{"formula": "NH2NH on the (211) surface of iridium precovered with 9.1 NH species per nm²", "case": "1.09 nm² cell", "xc": "rev-vdW-DF2", "remark": "the layer rearranges into a higher form than its reference, and a lower one may exist", "shortest bond from adsorbate N to surface Ir [Å]": 2.05, "N-H bond length within the adsorbate [Å]": 1.03, "N-N bond length within the adsorbate [Å]": 1.44}